{"compound": "F⁻-induced Si–O bond scission in Si(CH3)(OH)2–OSiH3 (low-k SiCOH cluster model) in aqueous solution", "system": "+1 explicit H2O, [etchant] = 1 M, associative route", "method": "ωB97M-V/C-PCM//B3LYP-D4", "remark": "this method missed its lab check; with so few waters the separated reactants lie too high, so the etchant seems too reactive", "ΔG of the reactant complex vs. separated reactants (25 °C) [kJ/mol]": -17.6, "relative Gibbs energy of TS1 (Si-F formation, 25 °C, separated reactants taken as zero) [kJ/mol]": 14.1, "G(adduct intermediate) − G(separated reactants) at 25 °C [kJ/mol]": 3.0, "relative free energy of TS2 at 25 °C (Si-O cleavage, separated reactants taken as zero) [kJ/mol]": 24.6, "Gibbs free energy of the product complex relative to the separated reactants at 25 °C [kJ/mol]": -1.9}
{"compound": "acid hydrolysis of the Si–N bond in the silicon nitride cluster model SiF3-NHSiH3 by H3O⁺ in aqueous solution", "system": "with 2 extra explicit water molecules and 1 M etchant, via an associative route", "method": "DLPNO-CCSD(T)/CBS//B3LYP-D4 plus ωB97M-V/SMD solvation", "remark": "this method missed its lab check", "ΔG of the reactant complex vs. separated reactants (25 °C) [kJ/mol]": 36.4, "relative Gibbs energy of TS1 (Si-O formation, 25 °C, separated reactants taken as zero) [kJ/mol]": 54.5, "G(first intermediate, adduct) − G(separated reactants) at 25 °C [kJ/mol]": 54.7, "G_rel of the 2nd TS (H transfer, 25 °C, reference: reactants at infinite separation) [kJ/mol]": 55.6, "Gibbs free energy change from the separated reactants to the second intermediate, an adduct, at 25 °C [kJ/mol]": 11.2, "G_rel of the 3rd TS (Si-O bond-forming step, T = 25 °C, zero at separated reactants) [kJ/mol]": 24.7}
{"compound": "the aqueous cleavage of the Si-C bond of Si(OH)3-CH2SiH3 (a cluster model of SiC or SiCO) by water", "system": "6 further explicit waters, in pure water, associative path", "method": "LC-ωPBE-D3(BJ)/SMD//B3LYP-D4", "remark": "this method missed its lab check", "ΔG of the reactant complex vs. separated reactants (25 °C) [kJ/mol]": 9.5, "G(adduct intermediate) − G(separated reactants) at 25 °C [kJ/mol]": 65.6, "Gibbs free energy of TS2 (Si–C bond cleavage with 2 H transfers) relative to the separated reactants at 25 °C [kJ/mol]": 185.3, "Gibbs free energy of the product complex relative to the separated reactants at 25 °C [kJ/mol]": -68.3}
{"compound": "the aqueous oxidation of the Si-H bond of SiH(SiH3)(OH)-H (a cluster model of silicon) by HO2⁻", "system": "3 further explicit waters, etchant at 1 mol/L, multistep oxidation", "method": "PBE0-D3(BJ)/SMD//B3LYP-D4", "remark": "this method missed its lab check", "ΔG of the reactant complex vs. separated reactants (25 °C) [kJ/mol]": -13.3, "relative Gibbs energy of TS1 (Si-O formation, 25 °C, separated reactants taken as zero) [kJ/mol]": 20.4, "G(adduct intermediate) − G(separated reactants) at 25 °C [kJ/mol]": -2.0, "Gibbs free energy of TS2 (H–O formation, Si–H and O–O cleavage, H transfer) relative to the separated reactants at 25 °C [kJ/mol]": 38.4, "Gibbs free energy of the product complex relative to the separated reactants at 25 °C [kJ/mol]": -440.0}
{"compound": "the aqueous cleavage of the B-O bond of BF2-OSi(OH)3 (a cluster model of borosilicate glass) by H3PO4 with H3O⁺", "system": "3 further explicit waters, etchant at 1 mol/L, its parts already together, associative path", "method": "PBE0-D3(BJ)/SMD//B3LYP-D4", "remark": "this method missed its lab check", "ΔG of the reactant complex vs. separated reactants (25 °C) [kJ/mol]": 15.7, "first transition-state free energy with respect to infinitely separated reactants (boron–oxygen bond formation and hydrogen transfer, 25 °C) [kJ/mol]": 28.2, "G(first intermediate, adduct) − G(separated reactants) at 25 °C [kJ/mol]": -17.0, "G_rel of the 2nd TS (H transfer, 25 °C, reference: reactants at infinite separation) [kJ/mol]": 3.2, "Gibbs free energy change from the separated reactants to the second intermediate, an adduct, at 25 °C [kJ/mol]": -3.5, "ΔG‡ for B-O bond cleavage via TS3 measured from the separated reactants at 25 °C [kJ/mol]": 37.0}
{"compound": "the aqueous cleavage of the Si-Si bond of SiH2F-SiH3 (a cluster model of silicon) by water (helped by NH3)", "system": "3 further explicit waters, etchant at 1 mol/L, associative path", "method": "LC-ωPBE-D3(BJ)/SMD//B3LYP-D4", "remark": "this method missed its lab check", "ΔG of the reactant complex vs. separated reactants (25 °C) [kJ/mol]": 25.9, "ΔG(separated reactants → TS1) for Si-O formation with 2 H transfers at 25 °C [kJ/mol]": 34.6, "G(first intermediate, adduct) − G(separated reactants) at 25 °C [kJ/mol]": 11.5, "ΔG(separated reactants → TS2) for Si–Si bond cleavage at 25 °C [kJ/mol]": 52.7, "ΔG of the second intermediate vs. separated reactants (bond broken, new group bound to the center, 25 °C) [kJ/mol]": 43.2, "Gibbs free energy of the product complex relative to the separated reactants at 25 °C [kJ/mol]": -90.5}
{"compound": "hydrolysis of the In–As bond in the InAs cluster model In(OH)2(H2O)-AsH2 by H2O in aqueous solution", "system": "hydrolyzed in pure water, 2 more waters included explicitly", "method": "ωB97M-V/C-PCM//B3LYP-D4", "remark": "this method missed its lab check; includes the metal's uptake of water; the metal may hold too few waters", "ΔG of the reactant complex vs. separated reactants (25 °C) [kJ/mol]": -16.8, "free energy of the first TS referenced to the isolated reactants, 3 H transferred, T = 25 °C [kJ/mol]": 106.4, "Gibbs free energy of the intermediate (bond intact, no new ligand other than water on the metal) relative to the separated reactants at 25 °C [kJ/mol]": 49.5, "relative free energy of TS2 at 25 °C (In-As cleavage, separated reactants taken as zero) [kJ/mol]": 46.5, "Gibbs free energy of the product complex relative to the separated reactants at 25 °C [kJ/mol]": 50.2}
{"compound": "the aqueous cleavage of the Si-Si bond of Si(OH)3-SiH2SiH3 (a cluster model of silicon) by HF", "system": "3 further explicit waters, etchant at 1 mol/L, associative path", "method": "r2SCAN-D4/SMD//B3LYP-D4", "remark": "this method missed its lab check", "ΔG of the reactant complex vs. separated reactants (25 °C) [kJ/mol]": 13.3, "relative Gibbs energy of TS1 (Si-F formation, 25 °C, separated reactants taken as zero) [kJ/mol]": 47.2, "G(first intermediate, adduct) − G(separated reactants) at 25 °C [kJ/mol]": 26.2, "ΔG(separated reactants → TS2) for Si–Si bond cleavage at 25 °C [kJ/mol]": 59.7, "ΔG of the second intermediate vs. separated reactants (bond broken, new group bound to the center, 25 °C) [kJ/mol]": 38.4, "Gibbs free energy of TS3 (2 H transfers) relative to the separated reactants at 25 °C [kJ/mol]": 33.5}
{"compound": "the aqueous cleavage of the Ta-O bond of TaO(OH)2-OTaO(OH)2 (a cluster model of Ta2O5) by H3PO4", "system": "1 further explicit water, etchant at 1 mol/L, a path on which the metal first binds the new group", "method": "ωB97M-V/SMD//B3LYP-D4", "remark": "this method missed its lab check; includes the metal's uptake of water; the metal may hold too few waters; forms with a further bridge, which can be much lower, were left out", "ΔG of the reactant complex vs. separated reactants (25 °C) [kJ/mol]": -31.7, "free energy of intermediate 1 (bond not yet cleaved, new ligand other than water bound to the metal) at 25 °C with respect to the separated reactants [kJ/mol]": -80.6, "Gibbs free energy of TS2 (Ta–O bond formation with H transfer) relative to the separated reactants at 25 °C [kJ/mol]": -73.4, "G_rel of intermediate 2 after coordination of a new non-water ligand to the metal and before bond cleavage (25 °C, reference: separated reactants) [kJ/mol]": -97.3, "ΔG‡ for Ta-O bond cleavage via TS3 measured from the separated reactants at 25 °C [kJ/mol]": -32.9, "Gibbs free energy of the product complex relative to the separated reactants at 25 °C [kJ/mol]": -45.4}
{"compound": "the aqueous cleavage of the Si-O bond of Si(OH)3-OH by acid hydrolysis with H3O⁺", "system": "2 further explicit waters, etchant at 1 mol/L, associative path", "method": "LC-ωPBE-D3(BJ)/SMD//B3LYP-D4", "remark": "this method missed its lab check; probably too high, as the hydronium must stay beside the bond", "ΔG of the reactant complex vs. separated reactants (25 °C) [kJ/mol]": 31.4, "relative Gibbs energy of TS1 (Si-O formation, 25 °C, separated reactants taken as zero) [kJ/mol]": 56.9, "G(adduct intermediate) − G(separated reactants) at 25 °C [kJ/mol]": 52.7, "free-energy change from the separated reactants to the second transition state (Si–O bond scission accompanied by hydrogen transfer) at 25 °C [kJ/mol]": 59.3, "Gibbs free energy of the product complex relative to the separated reactants at 25 °C [kJ/mol]": 31.3}
{"compound": "aqueous H2O2–HF oxidation of the Ge–H bond of Ge(SiH3)3–H as a molecular model of SiGe", "system": "3 additional explicit water molecules, 1 M preassociated etchant, single-step oxidation", "method": "r2SCAN-D4/SMD//B3LYP-D4", "remark": "this method missed its lab check", "ΔG of the reactant complex vs. separated reactants (25 °C) [kJ/mol]": 28.5, "G_TS − G_reactants (separated reactants) for forming Ge-O and H-O, breaking Ge-H and O-O and transferring H, at 25 °C [kJ/mol]": 78.7, "Gibbs free energy of the product complex relative to the separated reactants at 25 °C [kJ/mol]": -333.6}
{"compound": "the aqueous oxidation of the Si-Si bond of SiF3-Si(SiH3)2GeH3 (a cluster model of SiGe) by HO2⁻", "system": "3 further explicit waters, etchant at 1 mol/L, multistep oxidation", "method": "ωB97M-V/SMD//B3LYP-D4", "remark": "this method missed its lab check", "ΔG of the reactant complex vs. separated reactants (25 °C) [kJ/mol]": 14.3, "G(adduct intermediate) − G(separated reactants) at 25 °C [kJ/mol]": -57.9, "second transition-state free energy at 25 °C for silicon–oxygen bond formation with hydrogen transfer and cleavage of the Si–Si and O–O bonds, referenced to infinitely separated reactants [kJ/mol]": -20.5, "Gibbs free energy of the product complex relative to the separated reactants at 25 °C [kJ/mol]": -576.9}
{"compound": "NH3-aided aqueous reaction of water with the SiGe model cluster Ge(SiH3)3-SiH3 that breaks the Ge–Si bond", "system": "3 extra explicit H2O, [etchant] = 1 M, direct route, no adduct", "method": "ωB97M-V/C-PCM//B3LYP-D4", "remark": "this method missed its lab check", "ΔG of the reactant complex vs. separated reactants (25 °C) [kJ/mol]": 40.7, "relative Gibbs free energy of TS1 (Ge-O bond making, Ge-Si bond breaking, 25 °C, separated reactants = 0) [kJ/mol]": 189.5, "Gibbs free energy change from the separated reactants to the bond-cleaved intermediate bearing a new group on the central atom at 25 °C [kJ/mol]": 165.7, "G_rel of the 2nd TS (H transfer, 25 °C, reference: reactants at infinite separation) [kJ/mol]": 176.1, "Gibbs free energy of the product complex relative to the separated reactants at 25 °C [kJ/mol]": 57.8}
{"compound": "the aqueous cleavage of the Si-H bond of Si(SiH3)(OH)2-H (a cluster model of silicon) by HF2⁻ with NH4⁺", "system": "3 further explicit waters, etchant at 1 mol/L, its parts already together, associative path", "method": "r2SCAN-D4/SMD//B3LYP-D4", "remark": "this method missed its lab check", "ΔG of the reactant complex vs. separated reactants (25 °C) [kJ/mol]": 7.0, "relative Gibbs energy of TS1 (Si-F formation, 25 °C, separated reactants taken as zero) [kJ/mol]": 45.8, "G(adduct intermediate) − G(separated reactants) at 25 °C [kJ/mol]": 26.8, "G_rel of TS2 (Si-H scission, 2 H transfers, T = 25 °C, isolated reactants as zero) [kJ/mol]": 38.1, "Gibbs free energy of the product complex relative to the separated reactants at 25 °C [kJ/mol]": -95.8}
{"compound": "hydrolysis of the Mo–O bond in the MoO3 cluster model MoO2(OH)-OMoO2OH by H2O in aqueous solution", "system": "hydrolyzed in pure water, 3 more waters included explicitly", "method": "ωB97M-V/C-PCM//B3LYP-D4", "remark": "this method missed its lab check; includes the metal's uptake of water; the metal may hold too few waters; forms with a further bridge, which can be much lower, were left out", "ΔG of the reactant complex vs. separated reactants (25 °C) [kJ/mol]": -28.4, "Gibbs free energy of the product complex relative to the separated reactants at 25 °C [kJ/mol]": 8.0}
{"compound": "Ge–O bond scission in GeH(SiH3)2-OH, a molecular model of SiGe, via acidic hydrolysis with H3O⁺ in water", "system": "with 3 extra explicit water molecules and 1 M etchant, via an associative route", "method": "r2SCAN-D4/SMD//B3LYP-D4", "remark": "this method missed its lab check", "ΔG of the reactant complex vs. separated reactants (25 °C) [kJ/mol]": 20.0, "G(adduct intermediate) − G(separated reactants) at 25 °C [kJ/mol]": 28.3, "free-energy change from the separated reactants to the second transition state (Ge–O bond scission accompanied by hydrogen transfer) at 25 °C [kJ/mol]": 25.2, "Gibbs free energy of the product complex relative to the separated reactants at 25 °C [kJ/mol]": 20.2}
{"compound": "the aqueous cleavage of the Si-O bond of Si(OH)F2-OH by HF with HCl", "system": "3 further explicit waters, etchant at 1 mol/L, its parts already together, associative path", "method": "LC-ωPBE-D3(BJ)/SMD//B3LYP-D4", "remark": "this method missed its lab check", "ΔG of the reactant complex vs. separated reactants (25 °C) [kJ/mol]": 17.0, "first transition-state free energy with respect to infinitely separated reactants (silicon–fluorine bond formation and hydrogen transfer, 25 °C) [kJ/mol]": 45.1, "G(first intermediate, adduct) − G(separated reactants) at 25 °C [kJ/mol]": 20.1, "G_rel of the 2nd TS (H transfer, 25 °C, reference: reactants at infinite separation) [kJ/mol]": 30.6, "Gibbs free energy change from the separated reactants to the second intermediate, an adduct, at 25 °C [kJ/mol]": 10.5, "ΔG‡ for Si-O bond cleavage via TS3 measured from the separated reactants at 25 °C [kJ/mol]": 26.7}
{"compound": "Si–O bond cleavage in Si(OH)2F-OSiH3 (a cluster model of SiO2) by H3PO4 in aqueous solution", "system": "no explicit water beyond the model, etchant concentration 1 mol·L⁻¹, associative mechanism", "method": "r2SCAN-D4/SMD//B3LYP-D4", "remark": "this method missed its lab check", "ΔG of the reactant complex vs. separated reactants (25 °C) [kJ/mol]": 8.6, "relative Gibbs energy of TS1 (Si-O formation, 25 °C, separated reactants taken as zero) [kJ/mol]": 36.4, "G(first intermediate, adduct) − G(separated reactants) at 25 °C [kJ/mol]": 30.0, "G_rel of the 2nd TS (H transfer, 25 °C, reference: reactants at infinite separation) [kJ/mol]": 52.2, "Gibbs free energy change from the separated reactants to the second intermediate, an adduct, at 25 °C [kJ/mol]": 53.0, "ΔG‡ for Si-O bond cleavage via TS3 measured from the separated reactants at 25 °C [kJ/mol]": 54.4}
{"compound": "the aqueous cleavage of the Zr-O bond of Zr(OH)F2-OZr(OH)3 (a cluster model of ZrO2) by water", "system": "3 further explicit waters, in pure water, hydrolysis", "method": "LC-ωPBE-D3(BJ)/SMD//B3LYP-D4", "remark": "this method missed its lab check; includes the metal's uptake of water; the metal may hold too few waters; forms with a further bridge, which can be much lower, were left out", "ΔG of the reactant complex vs. separated reactants (25 °C) [kJ/mol]": -102.8, "Gibbs energy of the activated complex for zirconium–oxygen bond rupture minus that of the isolated reactants at 25 °C [kJ/mol]": -50.5, "Gibbs free energy of the product complex relative to the separated reactants at 25 °C [kJ/mol]": -67.0}
{"compound": "Ge–Si bond oxidation by peracetic acid in water (GeH2F–SiH3 cluster model of SiGe)", "system": "multistep oxidation in 1 M etchant with 3 extra explicit solvent waters", "method": "ωB97M-V/C-PCM//B3LYP-D4", "remark": "this method missed its lab check", "ΔG of the reactant complex vs. separated reactants (25 °C) [kJ/mol]": 23.4, "relative Gibbs energy of TS1 (Si-O formation, 25 °C, separated reactants taken as zero) [kJ/mol]": 92.8, "Gibbs energy change on forming the intermediate (bond not yet broken) from the isolated reactants at 25 °C [kJ/mol]": 78.2, "Gibbs energy of the second transition state relative to the separated reactants (Ge-O forms, Ge-Si breaks, O-O breaks and H transfer, 25 °C) [kJ/mol]": 95.3, "Gibbs free energy of the product complex relative to the separated reactants at 25 °C [kJ/mol]": -426.4}
{"compound": "the aqueous oxidation of the Si-Si bond of SiH2-SiH2 in the ring SiH2(SiH2)4 (a cluster model of amorphous silicon) by peracetic acid", "system": "3 further explicit waters, etchant at 1 mol/L, multistep oxidation", "method": "r2SCAN-D4/SMD//B3LYP-D4", "remark": "this method missed its lab check", "ΔG of the reactant complex vs. separated reactants (25 °C) [kJ/mol]": 23.1, "G(adduct intermediate) − G(separated reactants) at 25 °C [kJ/mol]": 80.8, "second transition-state free energy at 25 °C for silicon–oxygen bond formation with hydrogen transfer and cleavage of the Si–Si and O–O bonds, referenced to infinitely separated reactants [kJ/mol]": 76.0, "Gibbs free energy of the product complex relative to the separated reactants at 25 °C [kJ/mol]": -453.4}
{"compound": "Si–O bond scission in Si(OH)3-OSiH3, a molecular model of SiO2, via acidic hydrolysis with H3O⁺ in water", "system": "with 6 extra explicit water molecules and 1 M etchant, via an associative route", "method": "ωB97M-V/C-PCM//B3LYP-D4", "remark": "this method missed its lab check; probably too high, as the hydronium must stay beside the bond", "ΔG of the reactant complex vs. separated reactants (25 °C) [kJ/mol]": 23.9, "relative Gibbs energy of TS1 (Si-O formation, 25 °C, separated reactants taken as zero) [kJ/mol]": 60.0, "G(adduct intermediate) − G(separated reactants) at 25 °C [kJ/mol]": 59.7, "ΔG‡ of TS2 (Si–O scission with 2 H transfers, 25 °C) measured from the separated reactants [kJ/mol]": 75.9, "Gibbs free energy of the product complex relative to the separated reactants at 25 °C [kJ/mol]": 43.7}
{"compound": "Si–Si bond rupture in aqueous medium with HF as the etching species (silicon represented by the cluster SiH(SiH3)2–SiH3)", "system": "6 extra explicit H2O, [etchant] = 1 M, direct route, no adduct", "method": "r2SCAN-D4/SMD//B3LYP-D4", "remark": "this method missed its lab check", "ΔG of the reactant complex vs. separated reactants (25 °C) [kJ/mol]": 28.8, "Gibbs energy of the transition state relative to the separated reactants (Si-F forming, Si-Si breaking and H transfer, 25 °C) [kJ/mol]": 123.0, "Gibbs free energy of the product complex relative to the separated reactants at 25 °C [kJ/mol]": -18.8}
{"compound": "aqueous-phase Si–H hydrolysis by H2O in the Si(SiH3)3-H cluster model of Si", "system": "no added explicit waters, c(etchant) = 1 mol dm⁻³, adduct-free direct pathway", "method": "ωB97M-V/SMD//B3LYP-D4", "remark": "this method missed its lab check", "ΔG of the reactant complex vs. separated reactants (25 °C) [kJ/mol]": 10.9, "G(TS) − ΣG(isolated reactants) at 25 °C for Si–O formation and Si–H scission with H transfer [kJ/mol]": 189.6, "Gibbs free energy of the product complex relative to the separated reactants at 25 °C [kJ/mol]": -21.5}